| compound | symmetry | case | experiment | method | remark | electron work function [eV] |
|---|---|---|---|---|---|---|
| HfVS$_4$ | C2/m | ultrathin sheet, 2 layers | - | DFT-r2SCAN | - | 6.15 |
| Hf$_2$NbN$_3$ | Cmcm | (001) facet, 8.9 Å film | - | DFT (LDA) | - | 2.62 |
| TiRh | R-3m | (11-20) surface, 8.8 Å film | - | DFT-PBEsol | - | 3.94 |
| CuAu-type PtNi | - | (110) facet, 7.6 Å film | - | DFT-PBE | - | 5.02 |
| NbWS$_4$ | - | $\mathrm{P_{S}}$ (next to 1 Nb and 2 W) in a sheet, 12.5% P | - | DFT-PBE | doubtful | 5.81 |
| TiVSi4 | P2/c | (001) surface, 11.5 Å film | - | DFT-PBE | - | 4.85 |
| L11 PtPd | R-3m | (11-20) surface, 5.6 Å film | - | DFT-r2SCAN | - | 5.29 |
| δ-WN | - | (11$\bar{2}$0) facet, 5.7 Å film | WN (phase not stated): work function = 5 eV (capacitor top electrode material) | DFT-PBE | - | 4.42 |
| CrB-type CaSi | - | (001) facet, 7.7 Å film | - | r²SCAN+D3(BJ) | - | 3.54 |
| Hf2TiC3 | P-3m1 | (10-10) surface, 11.1 Å film | - | DFT-r2SCAN | - | 3.59 |
| RhBi | - | (10-10) film, about 7 Å thick, with Mg for the outermost Bi | - | DFT-PBE | - | 3.83 |
| Ti2IrNiSi2 | Pmn21 | (100) surface, 5.6 Å film | - | DFT-r2SCAN | - | 4.54 |
| Pt$_2$Ga$_3$ | P$\bar{3}$m1 | (0001) facet, 5.2 Å film | - | DFT-PBE | - | 4.46 |
| TiNbO$_4$ | - | film, in (010) orientation,, about 10 Å thick ({110} on the underlying tetragonal axes), with Se for the outermost O | - | DFT (LDA) | - | 4.77 |
| Sc$_2$Pt | Pnma | (001) facet, 16.5 Å film | - | DFT-PBEsol | - | 2.49 |
| body-centered cubic Sr | - | (110) facet, 16.5 Å film | Sr (Fm-3m): work function = 2.74 eV (approximate, photoelectric threshold) | PW91 | - | 2.62 |